We ran r²SCAN with semicore states on an O atom (bonded to 2 In and 1 Zn at 1.95 to 2.21 Å) in low-density a-InGaZnO4 (ρ = 5.53 g/cm³) (non-defective cell, melt-quench realization 7) (remark: such values missed their lab check; a learned potential made the glass) and found that its ¹⁷O NMR quadrupolar coupling parameter C_Q is 4.42 MHz.